Computed values

Nb$_3$MoO$_8$ (space group Cm) by r2SCAN+U → E$_f$ -2.7 eV per atom